At the one-shot HSE06 on r²SCAN+rVV10 orbitals and geometries level, a free-standing (110) slab of polar orthorhombic (Pca21) ZrO2 with 8 cation layers (polar axis c, with 3 NH3 taken up on each face per 37 Å² cell) (remark: not checked against measurements) shows a surface energy per unit area (mean of both faces, relative to the crystal and free NH3 at 0 K) of 0.32 J/m², a relative energy ΔE taking the bulk m-phase (P21/c) and isolated NH3 at 0 K as zero of 156.0 meV per cation, a bulk energy difference ΔE, parent phase minus monoclinic (P21/c) phase of 62.4 meV per cation and an average adsorption energy E_ads per NH3 molecule, referenced to the clean slab (negative if favourable) of -0.935 eV.

At the PBEsol on r²SCAN+rVV10 geometries level, an isolated HfO2(110) slab of 4 cation layers cleaved from the bulk polar orthorhombic Pmn21 phase (indexed on a 3.4 × 5.1 × 3.8 Å cell, bare) (remark: not checked against measurements) shows a surface energy per unit area (mean of both faces) of 1.34 J/m², a relative energy ΔE referenced to monoclinic P21/c bulk of 601.9 meV per cation, a bulk energy difference ΔE, parent phase minus monoclinic (P21/c) phase of 115.1 meV per cation and a vacuum-level difference ΔE_vac between the two sides (absolute value) of 0.00 eV.

At the one-shot HSE06 on r²SCAN+rVV10 orbitals and geometries level, a nonpolar o-phase (Pbcn) Hf0.5Zr0.5O2 (010) film with 2 layers of metal ions and vacuum on both sides (indexed on a 4.9 × 5.7 × 5.2 Å cell, Hf and Zr in alternate planes, bare) (remark: not checked against measurements; it may have no barrier to the lower form; only metastable) shows a surface energy per unit area (mean of both faces) of 2.37 J/m² and a relative energy ΔE referenced to monoclinic P21/c bulk of 1987.5 meV per cation.